Q: What does r²SCAN give for trigonal Se [P3121]?
A: The Kurtz–Perry effective second-harmonic generation coefficient dKP is 129 pm/V, the d_max for E(2ω) ∥ E(ω) is 187 pm/V and the Miller's delta is 0.142 pm/V.

Q: What does r²SCAN give for Nb₂Li₈O₉ [P1̄, #2]?
A: The static εr is 19.8.